With v2-sregTM, we obtain for a Sn-for-In substitution (SnIn) in ordered PdIn0.5Ga0.5 [P4/mmm] (sublattice concentration 1/8) a mean density of states in a window of roughly ±0.4 eV centred on E_F of 0.331 states/eV per atom. Calculations on a neutral Au vacancy (VAu) (9-fold site) in SrMg6Au4 [P-6m2] (33 atoms/cell) with r2SCAN+SOC yield a mean density of states in a window of roughly ±0.4 eV centred on E_F of 0.403 states/eV per atom.